Computed values

## Zr2Sn2PtS10 in P-3m1, #164
r2SCAN+D3(BJ) results
formation energy from the elements: -1.09 eV atom⁻¹

## AlNbO4 in Pnc2, #30
HSE06 results
formation energy from the elements: -2.89 eV atom⁻¹

## Sc2Co3Ga in R-3m, #166
r2SCAN+rVV10 results
formation energy from the elements: -0.31 eV atom⁻¹

## ZrMo2Se8 in C2/m, #12
HSE06+D3(BJ) results
formation energy from the elements: -0.36 eV atom⁻¹